Simulation summary

Formula, Space group, System, Theory, Remark, Result
Mg4Ir8Al3Si, Pm-3m, -, r²SCAN, -, formation energy from the elements -0.75 eV/atom
palmierite-type Sr3V2O8, -, ε_biax = +1.5% in the (0001) plane, GGA-PBEsol, -, effective mass of electrons 1.99 m₀
TiVRh, P2/c, ε_biax = +1.5% in the (001) plane, r²SCAN, -, volume 14.6 Å³ per atom
Sr2CuP2O8, C2/m, -, rSCAN, doubtful: it includes the strain energy of another functional's geometry, formation energy from the elements -2.73 eV/atom
Zr4PtIn3, P4/mmm, -, r2SCAN+SOC, -, formation energy from the elements -0.58 eV/atom
MgLi2SnSe4, I-4, -, r2SCAN+SOC, -, volume 25.8 Å³ per atom
BaNiPdP4, I-4m2, uniaxial strain ∥ [100]: -1.5%, HSE, -, theoretical band gap 0.00 eV
Au2InBi, P4/mmm, -, HSEsol, "doubtful: the k-mesh, or the interpolation on it, may be too coarse", volume 23.6 Å³ per atom